DFT results

Task: estimate the r²SCAN result for CoGaGe2 (space group No. 63).
Answer: bulk modulus 118 GPa

Q: What does r2SCAN+rVV10 with HSE06 band edges give for Na2S(111) [Fm-3m]/GaAs(111)A [F-43m], coincidence cell 2?
A: The valence band discontinuity ΔEv (positive if higher in Na2S) is -2.37 eV and the conduction band discontinuity ΔEc (positive if higher in Na2S) is -0.0891 eV.

Q: What does r2SCAN+rVV10 give for a Nb4N5(100) [I4/m]/InN(0001)B [P6_3mc] junction, coincidence cell 2 (remark: this method failed a lab check: work of separation)?
A: The work of separation per unit area is 3.36 J/m2.

Q: What does r2SCAN+rVV10 with HSE06 band edges give for Si3Ge(210) [P-4m2] [diamond structure (310)]/Ba3MgNb2O9(01-11) [P-3m1]?
A: The valence band discontinuity ΔEv (positive if higher in Si3Ge) is 3.27 eV and the conduction band discontinuity ΔEc (positive if higher in Si3Ge) is -0.165 eV.

Task: estimate the r2SCAN+rVV10 result for a La(0001) [P6_3/mmc]/ZnAl2O4(111) [Fd-3m] junction.
Answer: shortest film–substrate distance 2.27 Å

Q: What does r2SCAN+rVV10 give for a Bi2O2Se(103) [I4/mmm]/SiS2(110) [Ibam] junction?
A: The work of separation per unit area is 0.213 J/m2, the shortest film–substrate distance is 2.77 Å and the interface dipole Δ is 0.173 eV.

Q: What does a dielectric-dependent hybrid + spin-orbit coupling give for the interface of β-(AlxGa1−x)2O3 (x = 0.375) with β-Al1.25In0.25Ga0.5O3 (substrate: β-Ga2O3(−201))?
A: The conduction band discontinuity ΔEc (positive if higher in β-Al1.25In0.25Ga0.5O3) is 0.205 eV, the computed bandgap of β-Al0.75Ga1.25O3 is 5.73 eV and the computed bandgap of β-Al1.25In0.25Ga0.5O3 is 5.96 eV.

Q: What does r2SCAN+rVV10 give for a Re(10-11) [P6_3/mmc]/AlN(10-10) [P6_3mc] junction, coincidence cell 2 (remark: this method failed a lab check: work of separation)?
A: The work of separation per unit area is 3.27 J/m2.

Q: What does r2SCAN+rVV10 with HSE06 band edges give for a Ti2InN(0001) [P6_3/mmc] contact on SrIn2P2(0001) [P6_3/mmc] (remark: this method failed a lab check: a barrier's change between two metals on one substrate)?
A: The electron barrier height is 0.991 eV and the hole barrier height is 0.0117 eV.

Task: estimate the r2SCAN+rVV10 result for a BaF2(111) [Fm-3m]/HfZrO4(001) [P-1] [baddeleyite (001)] junction.
Answer: work of separation per unit area 1.27 J/m2, shortest film–substrate distance 2.15 Å and interface dipole Δ -2.38 eV

Task: estimate the r2SCAN+rVV10 result for I4/mmm In(101) on P21/m ZrTe3(101), fit 3.
Answer: work of separation per unit area 0.720 J/m2, shortest film–substrate distance 2.92 Å and contact potential difference Φ(In) − Φ(ZrTe3) -0.729 eV

Q: What does r²SCAN give for the CuMg/amorphous ZrO2 interface (remark: a learned potential made the glass; this method failed a lab check: effective work function on HfO₂)?
A: The EWF is 3.58 eV.